According to hybrid DFT (HSE06), a sheet of ordered GeSe0.5S0.5 (remark: doubtful: it includes the strain energy of another functional's geometry) has an energy of mixing from GeSe and GeS as such sheets of 11.99 meV/atom. According to optB86b-vdW, a sheet of ordered GeSe0.75S0.25 (remark: doubtful: it includes the strain energy of another functional's geometry) has an energy of mixing from GeSe and GeS as such sheets of 4.174 meV/atom.